Simulation summary

ωB97M-V//ωB97X-D3(BJ) gives formation of the Cl⁺ fragment ion from gaseous C₂F₅Cl⁺ by neutral loss of C₂F₅ (parent molecule: chloropentafluoroethane) (remark: not checked against measurements) a dissociation energy D_0 of 4.78 eV.
ωB97M-V//ωB97X-D3(BJ) predicts that the gas-phase dissociation Rh(thd)(CO)2⁻ → Rh(thd)(CO)⁻ + CO (thd: 2,2,6,6-tetramethyl-3,5-heptanedionato) (remark: not checked against measurements) has a dissociation energy D_0 of 1.11 eV.
ωB97M-V//ωB97X-D3(BJ) gives formation of the F⁺ fragment ion from gaseous SbOF₂⁺ by neutral loss of SbOF (remark: not checked against measurements; a ground state's spin is unsure) a dissociation energy D_0 of 9.38 eV.
ωB97M-V//ωB97X-D3(BJ) gives the gas-phase dissociation CuCl(py)⁺ → Cu(py)⁺ + Cl (py: pyridine) (remark: not checked against measurements; the double hybrid and the other functionals disagree) a dissociation energy D_0 of 1.92 eV.